Calculated properties

r2SCAN meta-GGA run on orthorhombic LuZrNO2 (Imma) finished: atomic volume = 13.0 Å³/atom
r2SCAN-L run on CoNi5 (C2/m) (remark: doubtful: it includes the strain energy of another functional's geometry) finished: heat of formation = 0.01 eV atom⁻¹
PET-OMat-S (machine-learned potential) run on CsNa2BiSe4 (I-42m) (remark: without LO-TO splitting) finished: highest phonon wavenumber at q = 0 (without LO–TO splitting) = 197 1/cm
GGA-PBEsol run on orthorhombic La4SbTe3 (Cmmm), using the La4AsTe3 cell parameters finished: calculated band gap = 0.00 eV
HSE06 hybrid DFT run on tetragonal Y2CuZn4Ga3 (P-4m2) finished: lowest zone-center optical phonon frequency (negative if imaginary) = 57.89 1/cm
optB86b-vdW run on tetragonal ZrTiGe2O8 (I-4), (001) biaxial strain, ε∥ = +2.4%, ε⊥ = 0 (remark: doubtful) finished: average electron effective mass = 7.24 m_e
HSE06 hybrid DFT run on YLiO2 (P63/mmc) finished: average electron effective mass = 0.52 m_e
r2SCAN meta-GGA run on monoclinic Mg5NbO6 (C2/m) (remark: doubtful: a missing or small moment may come from starting with too little spin, or none) finished: atomic volume = 9.7 Å³/atom
SCAN run on cubic Cd3PbTe4 (Pm-3m), using the Hg3PbTe4 cell parameters finished: calculated band gap = 0.00 eV
PBEsol+DMFT run on cubic TbMn4Au (F-43m) (remark: not the ground state) finished: maximum PM-phase persistent d-shell moment = 2.369 μ_B, largest instantaneous d-shell moment m_inst = 2.915 μ_B
DFT-LDA run on NiAs-type PtSn (P6_3/mmc) finished: elastic Debye temperature θD = 237.0 K
r2SCAN+D3(BJ) run on Ar (Fm-3m), at 4 GPa finished: Hill-averaged shear modulus GH = 10.12 GPa, polycrystalline Young's modulus (Hill) = 26.68 GPa, c11 = 31.81 GPa, c12 = 20.89 GPa, c44 = 15.27 GPa; vs experiment: Ar (solid, Fm-3m) at ambient pressure: shear modulus = 1 GPa (76.8 K, Hill average of single-crystal elastic constants), Young's modulus = 3.5 GPa (0 K)
r2SCAN meta-GGA run on orthorhombic indium antimonide (Cmcm), +1.5% [010]/[100] shear strain (remark: doubtful) finished: strain energy = 0.409 meV atom⁻¹
MS2 run on Rb2CaMgSb2 (P-4m2), -1% uniaxial strain along [001] finished: calculated band gap = 1.59 eV
PBEsol+D3 run on rhombohedral In5GaAlN7 (R3m), -1.5% uniaxial deformation along [0001] finished: calculated band gap = 0.67 eV
MACE-MPA-0 (machine-learned potential) run on rhombohedral InBiS2 (R-3m) finished: c44 = 10.34 GPa, Voigt-Reuss-Hill Poisson ratio ν_VRH = 0.364
rVV10 run on monoclinic C10Br8N2 (P2_1/c) (remark: without LO-TO splitting) finished: highest phonon wavenumber at q = 0 (without LO–TO splitting) = 2077 1/cm
WC run on trigonal TiAgAl3 (P3m1), P = 10 GPa finished: density of states N(E) averaged over approximately EF ± 0.2 eV = 0.594 states/eV per atom
r2SCAN meta-GGA run on trigonal RbFeO6I (P312) (remark: doubtful) finished: average electron effective mass = 5.13 m_e
DFT-LDA run on rhombohedral CaRhCl6 (R-3) finished: density of states N(E) averaged over approximately EF ± 0.2 eV = 0.780 states/eV per atom
GGA-PBEsol run on triclinic Al2TeSe2 (P1) finished: heat of formation = -0.65 eV atom⁻¹
GGA-PBEsol run on Y4AuCd (P4/mmm) finished: c33 = 59.85 GPa, c44 = 34.40 GPa, Voigt-Reuss-Hill Poisson ratio ν_VRH = 0.316, longitudinal wave velocity of the polycrystalline aggregate = 3.535 km s⁻¹, vt (polycrystal) = 1.836 km s⁻¹, elastic Debye temperature θD = 205.6 K
WC run on cubic Ba2SnTiO6 (Fm-3m) finished: heat of formation = -2.83 eV atom⁻¹
HSE06 hybrid DFT run on hexagonal mercury selenide (P6_3/mmc) (remark: doubtful: it includes the strain energy of another functional's geometry) finished: heat of formation = -0.19 eV atom⁻¹; vs experiment: HgSe (α, F-43m): formation enthalpy = -57 kJ/mol (298.15 K, third-law evaluation, uncertainty 20, torsion-effusion vapour pressure)